formula	space group	system	theory	remark	result
SmCu(CN2)2	R-3m	-	r2SCAN meta-GGA	4f moments left out	magnetization M 0.00 μ_B/atom
Pd6SiAs	Pmc21	(010) surface	r2SCAN meta-GGA	-	E_vac − EF 4.67 eV
rhombohedral YAl(BO3)2	R-3	(10-14) face	G0W0 from r2SCAN, with the vacuum from r2SCAN	-	ionisation energy of the most stable surface (G₀W₀) 9.22 eV; depth of the G0W0 conduction band minimum below the vacuum level at the most stable surface 0.41 eV
orthorhombic KGaO2	Pbca	-	HSE06 hybrid DFT	-	magnetization M 0.00 μ_B/atom